| compound | case | theory | remark | result |
|---|---|---|---|---|
| CH₂C(O)CCHC(ads) → CHC(O)CCHC(ads) + H(ads) on the Ir(100) surface | - | optB88-vdW//rev-vdW-DF2 | not checked against measurements | reaction energy (each species adsorbed separately) -0.37 eV |
| the reaction N2H4* + O* → NH2NH* + OH* on Ru(0001) precovered with 5.9 O per nm² | 1.02 nm² cell | r²SCAN+rVV10//rev-vdW-DF2 | not checked against measurements | reaction energy (each species adsorbed separately) -0.16 eV |
| the reaction (CH3)3CNH* → CH3C(CH3)NH* + CH3* on Hf/N-terminated HfN(100) | - | RPBE//rev-vdW-DF2 | not checked against measurements | reaction energy (each species adsorbed separately) 0.03 eV |
| reaction AlI* → Al* + I* on Al-terminated D023-ZrAl3(110) | - | r²SCAN+rVV10//rev-vdW-DF2 | this method puts whole depositions too far uphill | reaction energy (each species adsorbed separately) -0.40 eV |
| elementary step CH₂NC* + * → CH₂* + CN* on Si-terminated Mo₅Si₃(110) | - | rev-vdW-DF2 | not checked against measurements | reaction energy (each species adsorbed separately) -0.47 eV |
| reaction Al(N(CH3)2)2(dmap)* → Al(N(CH3)2)2* + dmap* on Al/Cu-terminated η2-CuAl(001) (axes b < c < a) | dmap: 1-dimethylamino-2-propoxide | RPBE//rev-vdW-DF2 | this method puts whole depositions too far uphill | reaction energy (each species adsorbed separately) -0.24 eV |
| PH₃(ads) → PH₂(ads) + H(ads) on CoSi₂(110) with mixed Co/Si termination | - | RPBE//rev-vdW-DF2 | not checked against measurements | reaction energy (each species adsorbed separately) 0.04 eV |
| Si(100)-2×1 with the dangling bond of every dimer atom saturated by one F | etch step (*Si)2(*SiF)SiF → the surface without it + SiF2(g) (SiF2 leaving, with its neighbour's F; biaxially strained by +2%), cell area 1.23 nm² | RPBE//r²SCAN+rVV10 | r2SCAN+rVV10 missed its lab check on desorption; for the first to leave a perfect terrace | reaction energy (to the separated products) 4.20 eV; desorption energy of the gaseous product -0.11 eV |
| SiH₂Cl₂* → SiHCl₂* + H* on Ni/Si-terminated NiSi(111) with 1.3 iPr-amd per nm² | 1.54 nm² cell, iPr-amd: N,N'-diisopropylacetamidinate | r²SCAN+rVV10//rev-vdW-DF2 | not checked against measurements | reaction energy (each species adsorbed separately) -1.30 eV |
| clean platinum (111) surface | reaction OMe* + H* → MeOH (ligand's removal by adsorbed hydrogen; following MeOH → OMe* + H*), 1.07 nm² supercell | RPBE//r²SCAN+rVV10 | not checked against measurements; its electronic state is in doubt | reaction energy (to the separated products) -0.79 eV; reaction energy (to the adsorbed products, before desorption) -0.68 eV; desorption energy of the gaseous product -0.11 eV |
| the reaction C2H5* → C2H4* + H* on Al/Ru-terminated RuAl(110) | - | r²SCAN+rVV10//rev-vdW-DF2 | not checked against measurements; the slab's lower magnetic state isn't used | reaction energy (each species adsorbed separately) -0.48 eV |
| reaction Rh(EtCp)* + O* → Rh(cyclo[C(CHCH3)CHCHCHCH])* + OH* on Rh(100) | - | optB88-vdW//rev-vdW-DF2 | this method puts whole depositions too far uphill; an adsorbate's ring lies on the surface, and has nearly left its metal | reaction energy (each species adsorbed separately) -0.53 eV |
| elementary step AlF₂I* + * → AlFI* + F* on NiAl(100) with Al termination | - | optB88-vdW//rev-vdW-DF2 | this method puts whole depositions too far uphill | reaction energy (each species adsorbed separately) 0.16 eV |
| the reaction CH3OH* → CH3* + OH* on Mo(321) precovered with 10.8 F per nm² | 1.11 nm² cell | rev-vdW-DF2 | not checked against measurements | reaction energy (each species adsorbed separately) -0.94 eV |
| F-covered Ge(111) with one adatom bound to each topmost Ge | etch step (*Ge)2GeF2 + H(g) → (*Ge)GeHF2 + *Ge• (H• breaking the Ge-Ge back bond; once the site has reacted with 1 F2), cell area 1.25 nm² | RPBE//r²SCAN+rVV10 | not checked against measurements; an adsorbed atom starts beneath the surface | reaction energy (from the separated reactants to the product) -1.38 eV; reaction energy (from the separated reactants to the product, at the best site found) -1.55 eV |
| ligand dissociation Ti(CH₃CH(CH₂)O)* → Ti* + CH₃CH(CH₂)O* on the mixed Si/Ti-terminated (0001) face of Ti₅Si₃ | - | r²SCAN+rVV10//rev-vdW-DF2 | this method puts whole depositions too far uphill; run without spin, with rev-vdW-DF2's change with spin added; the program warned about an electronic state | reaction energy (each species adsorbed separately) 0.46 eV |